{"compound": "Sr2GeReO6", "space_group": "Fm-3m", "method": "DFT-r2SCAN", "net spin moment [Bohr magnetons per atom]": 0.0}
{"compound": "NdB12", "space_group": "Fm-3m", "method": "DFT-PBE", "remark": "4f moments left out", "net spin moment [Bohr magnetons per atom]": 0.0}